At the r2SCAN level, ZrTiCr₂As₂ (Pmc2₁, No. 26) shows a volume of 16.0 Å³/atom.

According to r2SCAN, LiV₂Cr₂Co₂B₁₂ (Immm, No. 71) (spin-unpolarized) has a volume of 7.6 Å³/atom.

At the r2SCAN level, the (110) surface of WFe₃P₂ (Pmn2₁, No. 31) shows a surface energy of 1.90 J/m2.

According to PBEsol, the (001) surface of Ni₆PtGa (P4/mmm, No. 123) has a surface energy of 1.98 J/m2.

At the r2SCAN level, SrSc3As3 (C2/m) (remark: the magnetic order is undecided) shows a net moment of 0.02 μB/atom.

At the r2SCAN level, Cu2HfO3 (C2) shows a net moment of 0.00 μB/atom.

At the r2SCAN+U level, CaNiMoO4(O2) (P-1) shows a volume of 11.8 Å³/atom.

At the r2SCAN level, zinc pyrovanadate (P1̄, No. 2) shows a shear modulus of 36 GPa and a Young's modulus of 98 GPa.

According to r2SCAN, BaAl2Ge (P21/m) has a net moment of 0.00 μB/atom.

According to r2SCAN, YCu₃O₆ (P2₁/c, No. 14) has a net moment of 0.00 μB/atom.

According to r2SCAN, GeMoO₅ (P4/n, No. 85) has a density of 4.73 g/cm³, an energy above competing phases of 56 meV/atom and a cohesive energy of 5.29 eV/atom.

According to r2SCAN, MgTa₂O₄ (Pbcn, No. 60) (spin-unpolarized) has an energy of formation of -2.72 eV/atom.